Computed values

According to r2SCAN, hexagonal BaAu<sub>2</sub>Al (P6<sub>3</sub>/mmc) has a volume-normalised absorption cross-section of a small spherical particle in water over 400–700 nm of 35 μm²/μm³ and a volume-normalised absorption cross-section of a small spherical particle in water over 700–1350 nm of 4.9 μm²/μm³.